Q: What does ωB97X-D3(BJ) give for the transition state of the gas-phase reaction Zr(N(CH3)2)4 + cyclo[OSiH2OSiH2] → Zr(OSiH2OSiH2N(CH3)2)(N(CH3)2)3 (singlet path, step 2 of 2; second reactant: a molecular model of a siloxane ring of two Si; surface modeled: silica)?
A: The interatomic distance R(Zr-N) for the bond cleaved during the reaction is 2.32 angstrom, the zirconium-nitrogen bond order from Mayer analysis for the bond that the reaction breaks is 0.36, the interatomic distance R(Si-O) for the bond cleaved during the reaction is 1.92 angstrom, the silicon-oxygen bond order from Mayer analysis for the bond that the reaction breaks is 0.57, the Zr-O bond distance (bond that forms during the reaction) is 2.19 angstrom and the Mayer bond index of the Zr-O bond that the reaction creates is 0.33.

Q: What does PBE0-D3(BJ) give for gaseous Zr(NMe2)3(OCH2CF3)?
A: The Zr-N bond length (central atom to ligand) is 2.032 angstrom, the Zr-O bond length (central atom to ligand) is 1.978 angstrom, the IAO atomic charge at the Zr center is 1.43 e and the net atomic charge of the central zirconium atom by Bader partitioning is 2.44 e.

Task: estimate the ωB97X-D3(BJ) result for gaseous Zr(NMe2)(OH)3⁺ (doublet, cation of: (dimethylamido)trihydroxozirconium).
Answer: internuclear separation R(Zr–N) 2.252 angstrom, Zr–O distance (center to ligand) 1.897 angstrom, smallest angle between Zr–N and Zr–O bonds at the same Zr atom 102 deg, maximum bond angle θ(N-Zr-O) 104 deg, smallest ∠(O–Zr–O) 114 deg and largest ∠O–Zr–O 116 deg